Calculated properties

bare Cu(111), ordered monolayer of the carboxylic acid C9H18O2 (R-COOH → RCOO* + ½ H2, R = octyl), 5.21 molecules per nm², 2 per cell by r²SCAN+rVV10 on rev-vdW-DF2 geometries (remark: not checked against measurements) => ΔE<sub>rxn</sub> per molecule (vs uncoated surface + gas, negative if favourable) -1.41 eV, bare-substrate work function 4.95 eV